Calculated properties

## BiSb3Se2Te4 [Pm]
BLYP+D3 results
remark: doubtful: it includes the strain energy of another functional's geometry
energy of mixing from Sb2SeTe2 and Bi2SeTe2 in the R-3m structure: 0.990 meV/atom